{"compound": "Gd4NiHf2O12", "space_group": "P1", "method": "r²SCAN", "remark": "the magnetic order is undecided", "net magnetic moment μ [Bohr magnetons per atom]": 0.00}
{"compound": "Ta9Hg3N4", "space_group": "P-31m", "method": "r²SCAN", "net magnetic moment μ [Bohr magnetons per atom]": 0.00}
{"compound": "Cd2TeS", "space_group": "Pna2_1", "method": "r²SCAN+rVV10", "net magnetic moment μ [Bohr magnetons per atom]": 0.00}
{"compound": "Ca5Pd2", "space_group": "C2/c", "method": "r²SCAN", "net magnetic moment μ [Bohr magnetons per atom]": 0.00}
{"compound": "Ir23Ge3O3", "space_group": "P-1", "method": "r²SCAN", "net magnetic moment μ [Bohr magnetons per atom]": 0.00}
{"compound": "CuAlBPN4", "space_group": "I-4", "method": "r²SCAN+rVV10", "net magnetic moment μ [Bohr magnetons per atom]": 0.00}
{"compound": "Mg7FeO8", "space_group": "Fm-3m", "method": "r²SCAN+U", "net magnetic moment μ [Bohr magnetons per atom]": 0.00}
{"compound": "AgCd2GaS4", "space_group": "Pmn21", "method": "r²SCAN", "net magnetic moment μ [Bohr magnetons per atom]": 0.00}
{"compound": "Ti2Ru3O10", "space_group": "Cmmm", "method": "r²SCAN", "net magnetic moment μ [Bohr magnetons per atom]": 0.00}
{"compound": "NaLi5MgTe4", "space_group": "Pmmn", "method": "optB86b-vdW", "net magnetic moment μ [Bohr magnetons per atom]": 0.00}
{"compound": "Cd4Te3Se", "space_group": "P6_3mc", "method": "r²SCAN", "net magnetic moment μ [Bohr magnetons per atom]": 0.00}
{"compound": "LaInPb5", "space_group": "Cm", "method": "r²SCAN", "net magnetic moment μ [Bohr magnetons per atom]": 0.00}
{"compound": "MgCdO2", "space_group": "R-3m", "method": "r²SCAN", "net magnetic moment μ [Bohr magnetons per atom]": 0.00}
{"compound": "Zr5CN4", "space_group": "P63/mmc", "method": "r²SCAN", "net magnetic moment μ [Bohr magnetons per atom]": 0.00}
{"compound": "ReBr3 (trirhenium nonabromide)", "space_group": "R-3m", "method": "r²SCAN+rVV10", "net magnetic moment μ [Bohr magnetons per atom]": 0.00}
{"compound": "Zr2TeI2", "space_group": "P-62c", "method": "rev-vdW-DF2", "net magnetic moment μ [Bohr magnetons per atom]": 0.00}
{"compound": "HgSc2HfS6", "space_group": "Imma", "method": "r²SCAN", "net magnetic moment μ [Bohr magnetons per atom]": 0.00}
{"compound": "KGe3TaO9", "space_group": "P-6c2", "method": "r²SCAN", "net magnetic moment μ [Bohr magnetons per atom]": 0.00}
{"compound": "Ba2Mg2CuP3", "space_group": "P6_3/mmc", "method": "r²SCAN+rVV10", "net magnetic moment μ [Bohr magnetons per atom]": 0.00}
{"compound": "NpB2 (neptunium diboride)", "space_group": "P6/mmm", "experiment": "saturation moment per atom 0.1 μB (AlB2 type, approximate, magnetization)", "method": "r²SCAN", "net magnetic moment μ [Bohr magnetons per atom]": 0.96}
{"compound": "SrCaMg4N4", "space_group": "P21/m", "method": "HSE06", "net magnetic moment μ [Bohr magnetons per atom]": 0.00}
{"compound": "U3Pt4", "space_group": "R-3", "method": "r²SCAN", "net magnetic moment μ [Bohr magnetons per atom]": 1.12}
{"compound": "Ba3CrO5", "space_group": "P4/mmm", "method": "GGA-PBEsol", "remark": "the magnetic order is undecided", "net magnetic moment μ [Bohr magnetons per atom]": 0.22}
{"compound": "K2CuNbO3Te", "space_group": "P4/nmm", "method": "r²SCAN", "net magnetic moment μ [Bohr magnetons per atom]": 0.00}
{"compound": "Zn14InGa3O20", "space_group": "Pm", "method": "r²SCAN", "net magnetic moment μ [Bohr magnetons per atom]": 0.00}
{"compound": "Be2GaPN4", "space_group": "Pmn21", "method": "r²SCAN", "net magnetic moment μ [Bohr magnetons per atom]": 0.00}
{"compound": "Ta7Ni18Pd3", "space_group": "P2_1/m", "method": "r²SCAN", "net magnetic moment μ [Bohr magnetons per atom]": 0.00}
{"compound": "Ge2Si5H2", "space_group": "Pm", "method": "r²SCAN+D4", "net magnetic moment μ [Bohr magnetons per atom]": 0.00}
{"compound": "Ba4Sn2O", "space_group": "P2_1/m", "method": "r²SCAN+rVV10", "net magnetic moment μ [Bohr magnetons per atom]": 0.00}
{"compound": "CrSi2-type HfSn2", "method": "HSE06", "net magnetic moment μ [Bohr magnetons per atom]": 0.00}
{"compound": "InGaF4", "space_group": "Cc", "method": "r²SCAN", "net magnetic moment μ [Bohr magnetons per atom]": 0.00}
{"compound": "W6Re8Os", "space_group": "P4_2/mnm", "method": "r²SCAN", "net magnetic moment μ [Bohr magnetons per atom]": 0.00}